Simulation summary

Mg3HgS2SeTe (Cm, monoclinic) was studied in DFT (PBEsol), where its Voigt–Reuss–Hill shear modulus equals 14.06 GPa, its E_Hill equals 38.41 GPa, its frequency of the highest optical mode at Γ in the computed cell equals 323.7 cm-1, its mixing energy relative to Hg4S2SeTe and Mg4S2SeTe in the Cm structure equals 33.09 meV/atom, its polycrystalline Poisson's ratio ν (Hill average) equals 0.366 and its vL (polycrystal) equals 3.950 km s⁻¹.
CuGa3P2Se2 (P-4m2, tetragonal) was studied in PET-OMAD-S (machine-learned potential), where its Voigt–Reuss–Hill shear modulus equals 35.99 GPa, its E_Hill equals 92.80 GPa, its C11 equals 128.7 GPa, its C12 equals 34.08 GPa, its C13 equals 57.63 GPa and its C33 equals 103.9 GPa.
ZrAl2B6 (R-3m, rhombohedral) was studied in PET-OMAD-S (machine-learned potential), where its Voigt–Reuss–Hill shear modulus equals 140.5 GPa, its E_Hill equals 340.3 GPa, its frequency of the highest optical mode at Γ in the computed cell equals 930.5 cm-1, its mixing energy relative to ZrB2 and AlB2 in the P6/mmm structure equals 50.23 meV/atom, its polycrystalline Poisson's ratio ν (Hill average) equals 0.211 and its vL (polycrystal) equals 9.544 km s⁻¹.
Within PET-OMat-S (machine-learned potential), NaPSe2 (R-3m, rhombohedral) is found to have a Voigt–Reuss–Hill shear modulus of 25.95 GPa, an E_Hill of 64.30 GPa, a C11 of 92.02 GPa, a C12 of 22.81 GPa, a C13 of 21.89 GPa and a C33 of 59.60 GPa.
MgCaTe2 (P4/mmm) was studied in PET-OMat-S (machine-learned potential), where its Voigt–Reuss–Hill shear modulus equals 25.38 GPa, its E_Hill equals 63.26 GPa, its C11 equals 74.59 GPa, its C12 equals 30.81 GPa, its C13 equals 19.25 GPa and its C33 equals 86.34 GPa.
Within PET-MAD-S 1.6 (machine-learned potential), Hg3Cd3SeTe5 (P3m1, trigonal) is found to have a Voigt–Reuss–Hill shear modulus of 12.04 GPa, an E_Hill of 32.77 GPa, a C11 of 55.96 GPa, a C12 of 32.83 GPa, a C13 of 26.67 GPa and a C33 of 70.17 GPa.
Within DFT (PBEsol), Sn2Si3Ge3 (Cm) is found to have a Voigt–Reuss–Hill shear modulus of 43.46 GPa, an E_Hill of 107.4 GPa, a frequency of the highest optical mode at Γ in the computed cell of 456.9 cm-1, a mixing energy relative to SnSi3 and SnGe3 in the Cm structure of -4.695 meV/atom, a polycrystalline Poisson's ratio ν (Hill average) of 0.235 and an empirical Vickers hardness estimate of 6.563 GPa.
Within GFN1-xTB (tight binding), Al4NP3 (P3m1, trigonal) is found to have a Voigt–Reuss–Hill shear modulus of 32.36 GPa, an E_Hill of 84.52 GPa, a C11 of 119.7 GPa, a C12 of 58.40 GPa, a C13 of 40.22 GPa and a C33 of 136.0 GPa.
NaTlSe2S (Cm, monoclinic) was studied in SG4, where its Voigt–Reuss–Hill shear modulus equals 8.85 GPa, its E_Hill equals 23.31 GPa, its polycrystalline Poisson's ratio ν (Hill average) equals 0.316, its vL (polycrystal) equals 2.504 km s⁻¹ and its aggregate shear-wave velocity VS equals 1.298 km s⁻¹.
Within MACE-MPA-0 (machine-learned potential), B4Al2N3P3 (C222) (remark: doubtful: it relaxed to a cell whose proportions differ from the given one's by over 8%) is found to have a Voigt–Reuss–Hill shear modulus of 55.99 GPa, an E_Hill of 148.4 GPa, a polycrystalline Poisson's ratio ν (Hill average) of 0.325, an empirical Vickers hardness estimate of 8.454 GPa, a vL (polycrystal) of 8.422 km s⁻¹ and an aggregate shear-wave velocity VS of 4.288 km s⁻¹.
Within PET-OMat-S (machine-learned potential), BeCdSe2 (Pmn21, orthorhombic) is found to have a Voigt–Reuss–Hill shear modulus of 25.50 GPa, an E_Hill of 66.08 GPa, a frequency of the highest optical mode at Γ in the computed cell of 500.5 cm-1, a polycrystalline Poisson's ratio ν (Hill average) of 0.296, a vL (polycrystal) of 4.157 km s⁻¹ and an aggregate shear-wave velocity VS of 2.239 km s⁻¹.
Within PET-OMAD-S (machine-learned potential), LuCuGa (P63/mmc, hexagonal) is found to have a Voigt–Reuss–Hill shear modulus of 44.47 GPa, an E_Hill of 113.3 GPa, a C11 of 173.6 GPa, a C12 of 71.94 GPa, a C13 of 48.69 GPa and a C33 of 102.6 GPa.
Within PET-OMAD-S (machine-learned potential), W2Mo4RuCu (Pmmm) is found to have a Voigt–Reuss–Hill shear modulus of 94.42 GPa, an E_Hill of 252.3 GPa, a polycrystalline Poisson's ratio ν (Hill average) of 0.336, a vL (polycrystal) of 5.450 km s⁻¹, an aggregate shear-wave velocity VS of 2.710 km s⁻¹ and a θD from the mean sound velocity of 368.9 K.
Within MACE-MPA-0 (machine-learned potential), BaAlGaO4 (Cc) is found to have a Voigt–Reuss–Hill shear modulus of 37.45 GPa, an E_Hill of 96.59 GPa, a frequency of the highest optical mode at Γ in the computed cell of 844.7 cm-1, a mixing energy relative to BaAl2O4 and BaGa2O4 in the Ama2 structure of 1.411 meV/atom, a polycrystalline Poisson's ratio ν (Hill average) of 0.290 and a vL (polycrystal) of 5.352 km s⁻¹.
Within MACE-MPA-0 (machine-learned potential), FeIr2Al3 (P4/mmm, tetragonal) is found to have a Voigt–Reuss–Hill shear modulus of 125.5 GPa, an E_Hill of 318.8 GPa, a C11 of 377.3 GPa, a C12 of 150.1 GPa, a C13 of 158.2 GPa and a C33 of 392.4 GPa.
Ba2Zn2PSbF2 (P4mm) was studied in PET-MAD-S 1.6 (machine-learned potential), where its Voigt–Reuss–Hill shear modulus equals 28.75 GPa, its E_Hill equals 72.65 GPa, its C11 equals 103.4 GPa, its C12 equals 19.56 GPa, its C13 equals 36.97 GPa and its C33 equals 69.57 GPa.
MgNbIrZn (F-43m, cubic) was studied in DFT (PBEsol), where its Voigt–Reuss–Hill shear modulus equals 60.07 GPa, its E_Hill equals 161.1 GPa, its C11 equals 205.4 GPa, its C12 equals 150.8 GPa, its C44 equals 101.1 GPa and its polycrystalline Poisson's ratio ν (Hill average) equals 0.341.
NaMg2InSe4 (I-42m, tetragonal) was studied in PET-OMAD-S (machine-learned potential), where its Voigt–Reuss–Hill shear modulus equals 9.94 GPa, its E_Hill equals 27.44 GPa, its C11 equals 49.75 GPa, its C12 equals 32.55 GPa, its C13 equals 34.72 GPa and its C33 equals 41.80 GPa.
Within PET-MAD-S 1.6+D3(BJ) (machine-learned potential), Zn2CdTe3 (Cmc21, orthorhombic) is found to have a Voigt–Reuss–Hill shear modulus of 19.06 GPa, an E_Hill of 50.23 GPa, a polycrystalline Poisson's ratio ν (Hill average) of 0.318, a vL (polycrystal) of 3.513 km s⁻¹, an aggregate shear-wave velocity VS of 1.816 km s⁻¹ and a θD from the mean sound velocity of 194.9 K.
Within DFT (PBEsol), Hg4S3Te (Pmn21) is found to have a Voigt–Reuss–Hill shear modulus of 14.30 GPa, an E_Hill of 39.42 GPa, a frequency of the highest optical mode at Γ in the computed cell of 269.3 cm-1, a polycrystalline Poisson's ratio ν (Hill average) of 0.378, a vL (polycrystal) of 3.066 km s⁻¹ and an aggregate shear-wave velocity VS of 1.357 km s⁻¹.
Within PET-MAD-S 1.6 (machine-learned potential), LaInSi2 (P-3m1, trigonal) is found to have a Voigt–Reuss–Hill shear modulus of 29.71 GPa, an E_Hill of 77.11 GPa, a C11 of 109.9 GPa, a C12 of 43.15 GPa, a C13 of 44.76 GPa and a C33 of 89.39 GPa.
Li2CaMgCl6 (R3, rhombohedral) was studied in PET-MAD-S 1.6+D3(BJ) (machine-learned potential), where its Voigt–Reuss–Hill shear modulus equals 18.06 GPa, its E_Hill equals 46.27 GPa, its C11 equals 58.21 GPa, its C12 equals 23.02 GPa, its C13 equals 23.42 GPa and its C33 equals 61.08 GPa.
LaGaOS2 (Pca21, orthorhombic) was studied in SevenNet-l3i5 (machine-learned potential), where its Voigt–Reuss–Hill shear modulus equals 31.34 GPa, its E_Hill equals 79.95 GPa, its polycrystalline Poisson's ratio ν (Hill average) equals 0.275, its vL (polycrystal) equals 4.660 km s⁻¹, its aggregate shear-wave velocity VS equals 2.595 km s⁻¹ and its θD from the mean sound velocity equals 313.8 K.
Mg5Ti3 (I4/mmm, tetragonal) was studied in PET-OMAD-S (machine-learned potential), where its Voigt–Reuss–Hill shear modulus equals 23.22 GPa, its E_Hill equals 61.72 GPa, its C11 equals 67.49 GPa, its C12 equals 60.88 GPa, its C13 equals 50.39 GPa and its C33 equals 84.03 GPa.
Within PET-MAD-S 1.6 (machine-learned potential), Mo2Al3 (P4/m, tetragonal) is found to have a Voigt–Reuss–Hill shear modulus of 87.68 GPa, an E_Hill of 221.6 GPa, a C11 of 248.1 GPa, a C12 of 92.37 GPa, a C13 of 125.5 GPa and a C33 of 223.7 GPa.
PbMgSSe (C2/m) was studied in SevenNet-0 (machine-learned potential), where its Voigt–Reuss–Hill shear modulus equals 23.33 GPa, its E_Hill equals 61.51 GPa, its polycrystalline Poisson's ratio ν (Hill average) equals 0.318, its vL (polycrystal) equals 3.830 km s⁻¹, its aggregate shear-wave velocity VS equals 1.977 km s⁻¹ and its θD from the mean sound velocity equals 229.0 K.
TaCo2As2 (P-3m1) was studied in PET-OMat-S (machine-learned potential), where its Voigt–Reuss–Hill shear modulus equals 45.81 GPa, its E_Hill equals 125.5 GPa, its C11 equals 225.2 GPa, its C12 equals 122.8 GPa, its C13 equals 128.7 GPa and its C33 equals 238.7 GPa.
Zn6SeSTe4 (I222, orthorhombic) was studied in PET-OMAD-S (machine-learned potential), where its Voigt–Reuss–Hill shear modulus equals 30.52 GPa, its E_Hill equals 78.30 GPa, its polycrystalline Poisson's ratio ν (Hill average) equals 0.283, its vL (polycrystal) equals 4.060 km s⁻¹, its aggregate shear-wave velocity VS equals 2.235 km s⁻¹ and its θD from the mean sound velocity equals 260.9 K.
AgZn3InO5 (P1, triclinic) was studied in r2SCAN meta-GGA, where its Voigt–Reuss–Hill shear modulus equals 26.87 GPa, its E_Hill equals 75.27 GPa, its polycrystalline Poisson's ratio ν (Hill average) equals 0.401, its vL (polycrystal) equals 5.120 km s⁻¹ and its aggregate shear-wave velocity VS equals 2.082 km s⁻¹.
PbGe8C (R3m, rhombohedral) was studied in PET-OMAD-S (machine-learned potential), where its Voigt–Reuss–Hill shear modulus equals 17.24 GPa, its E_Hill equals 47.39 GPa, its C11 equals 86.63 GPa, its C12 equals 39.31 GPa, its C13 equals 58.50 GPa and its C33 equals 85.17 GPa.
Within DFT (PBEsol), CdGeTeO6 (P312, trigonal) is found to have a Voigt–Reuss–Hill shear modulus of 55.13 GPa, an E_Hill of 144.9 GPa, a C11 of 284.4 GPa, a C12 of 135.9 GPa and a C13 of 70.93 GPa.
Within DFT (PBEsol), LiBaBi (P4/nmm, tetragonal) is found to have a Voigt–Reuss–Hill shear modulus of 19.18 GPa, an E_Hill of 47.46 GPa, a C11 of 61.10 GPa, a C12 of 14.28 GPa, a C13 of 18.95 GPa and a C33 of 45.53 GPa.